Simulation summary

TiSiC2 in P-4m2, N_C defect, 1 in 16
functional: r2SCAN meta-GGA
unit-cell parameter a: 3.174 angstrom
unit-cell edge length c: 4.635 angstrom
average distance from the impurity site to the 4 nearest atoms: 1.956 angstrom
change in average atomic volume: -0.596 %

Ti2Ag in I4/mmm, Cd substituting for Ti, 5.56% Cd
functional: r2SCAN meta-GGA
unit-cell parameter a: 2.932 angstrom
unit-cell edge length c: 12.00 angstrom
average distance from the impurity site to the 12 nearest atoms: 2.906 angstrom
change in average atomic volume: 0.601 %

ZrMnRh2 in P4/mmm
functional: DFT (PBEsol)
remark: not the ground state
unit-cell parameter a: 4.216 angstrom
unit-cell edge length c: 3.436 angstrom

KNa2NiO2 in I4/mmm, Sn_Ni defect, 1 in 5
functional: r2SCAN meta-GGA
remark: doubtful: the cells may be in different spin or electronic states, so their differences needn't come from the stated change
unit-cell parameter a: 4.729 angstrom
unit-cell edge length c: 9.158 angstrom
average distance from the impurity site to the 2 nearest atoms: 1.995 angstrom
change in average atomic volume: 5.867 %